Simulation summary

hexagonal C6PbSi2Ti9 (P63/mcm)
functional: r²SCAN
bulk modulus B: 181 GPa

tetragonal H10Y7Zn2 (I4/mmm)
functional: r²SCAN
density ρ: 4.75 g/cc
energy above the convex hull of competing phases: 1 meV per atom
cohesive energy: 3.62 eV per atom
DOS(E_F): 0.27 per eV per atom

triclinic Cu2NiO5Zn (P1)
functional: r2SCAN+U
density ρ: 5.61 g/cc
energy above the convex hull of competing phases: 95 meV per atom

perovskite AlNSc3
functional: SCAN
density ρ: 3.43 g/cc
DOS(E_F): 0.48 per eV per atom

clinoenstatite (magnesium metasilicate) (P21/c)
functional: r2SCAN+rVV10
shear modulus G: 81 GPa
Young's modulus (Y): 201 GPa
measured: MgSiO3 (orthorhombic perovskite, Pnma): shear modulus 184 GPa; MgSiO3 (phase not stated): Young's modulus 90 GPa (ceramic)

orthorhombic IrNiO4 (Cmmm)
functional: r2SCAN+U
shear modulus G: 87 GPa
Young's modulus (Y): 226 GPa

orthorhombic CuMnOSe (Pmmn)
functional: HSE06+D3
heat of formation: -0.95 eV per atom

rhombohedral AuF6GaSi (R3m)
functional: r²SCAN
computed VBM–CBM gap: 3.80 eV

tetragonal MoNSc2 (P4/nmm)
functional: r²SCAN
mean atomic volume: 15.4 Å3/atom

triclinic calcium ferrite (CaFe2O4) (P1)
functional: r²SCAN
density ρ: 4.01 g/cc
energy above the convex hull of competing phases: 82 meV per atom
cohesive energy: 5.33 eV per atom
measured: CaFe2O4 (Pnma): density 4.68 g/cm³

Y2MgS4 (I-4m2), (114) surface
functional: r2SCAN+rVV10
surface energy σ: 0.85 J/m^2

tetragonal As6Hf3Mo (P4/nmm)
functional: r2SCAN+rVV10
heat of formation: -0.70 eV per atom

Ir2SiO7 (I41/a)
functional: r2SCAN+rVV10
total magnetic moment per atom: 0.00 Bohr magnetons per atom

rhombohedral GeMnNi2O6 (R-3)
functional: r2SCAN+U
computed smallest direct gap: 2.47 eV

monoclinic Ba3InN4Sc (C2/c)
functional: r²SCAN
density ρ: 4.77 g/cc
cohesive energy: 4.36 eV per atom
DOS(E_F): 0.294 per eV per atom

monoclinic F8Mn2Na8O3Zn (Cm)
functional: r2SCAN+U
mean atomic volume: 11.6 Å3/atom

Li2Mn2Te3 (P-3m1)
functional: HSE
computed VBM–CBM gap: 2.64 eV

hexagonal N4Sc2Zn3 (P63/mmc)
functional: r²SCAN
total magnetic moment per atom: 0.00 Bohr magnetons per atom

monoclinic AlNb2ScTe6 (P21/c)
functional: r2SCAN+rVV10
density ρ: 6.14 g/cc
energy above the convex hull of competing phases: 65 meV per atom
cohesive energy: 4.37 eV per atom
DOS(E_F): 0.46 per eV per atom

CrOsO4 (Pnc2)
functional: a study of an altermagnet's splitting in HSE06 (with r2SCAN's k-mesh correction)
remark: from a coarse k-mesh
average altermagnetic spin splitting (HSE06): 0.040 eV

rhombohedral C2Zr7 (R3m)
functional: r²SCAN
mean atomic volume: 19.5 Å3/atom

tetragonal indium monoselenide (InSe) (I4/mcm)
functional: the RPA on a reaction (on r2SCAN's orbitals)
ΔE (RPA) for Se(s) loss: 1.06 eV per Se atom

trigonal manganese dioxide (MnO2) (P-31m)
functional: r²SCAN
energy lowering from the most stable collinear to a spiral spin structure: 0.0 meV per magnetic atom
spin-spiral rotation angle per unit length: 0 ° per nm
angular deviation δθ from collinearity for the nearest twisted spin pair in the magnetic spiral: 0.00 deg
fraction of the spin-twist energy cost canceled by competing exchange interactions: 0.00 %

orthorhombic F4NiV (Cmmm)
functional: r2SCAN+U
max. atomic moment: 2.26 Bohr magnetons
magnetization: 0.16 T
ferromagnetic stabilization energy relative to the lowest competing magnetic order: -30 meV per magnetic atom